According to DFT-r2SCAN, Ce₂N₆NbW (P2₁/c, no. 14) has an average Bader volume of Ce of 16.0 Å^3, an average Bader volume of Nb of 9.6 Å^3, an average Bader volume of W of 9.6 Å^3 and an average Bader volume of N of 12.2 Å^3.
According to r2SCAN+rVV10, I₄SrYb (P2/m, no. 10) has an average Bader volume of Sr of 20.2 Å^3, an average Bader volume of Yb of 18.2 Å^3 and an average Bader volume of I of 53.1 Å^3.
According to DFT-r2SCAN, CoRuP (Pnma) has an average Bader volume of Co of 9.3 Å^3, an average Bader volume of Ru of 13.5 Å^3 and an average Bader volume of P of 11.9 Å^3.
According to r2SCAN+rVV10, NpSbTe (P4/nmm, no. 129) has an average Bader volume of Np of 22.4 Å^3, an average Bader volume of Sb of 29.2 Å^3 and an average Bader volume of Te of 35.5 Å^3.
According to DFT-r2SCAN, Mg₅S₆Sc (C2/m, no. 12) has an average Bader volume of Mg of 5.7 Å^3, an average Bader volume of Sc of 11.5 Å^3 and an average Bader volume of S of 29.1 Å^3.
According to DFT-r2SCAN, Mg₃NiSc₄ (P4/mmm, no. 123) has an average Bader volume of Sc of 16.8 Å^3, an average Bader volume of Mg of 25.3 Å^3 and an average Bader volume of Ni of 28.6 Å^3.
According to r2SCAN+U+rVV10, C2H6FeO6 (P21/c) has an average Bader volume of Fe of 9.8 Å^3, an average Bader volume of H of 3.1 Å^3, an average Bader volume of C of 6.2 Å^3 and an average Bader volume of O of 16.6 Å^3.
At the r2SCAN+rVV10 level, PtB2S4O16 (P-1) shows an average Bader volume of Pt of 20.6 Å^3, an average Bader volume of B of 1.1 Å^3, an average Bader volume of S of 3.6 Å^3 and an average Bader volume of O of 14.8 Å^3.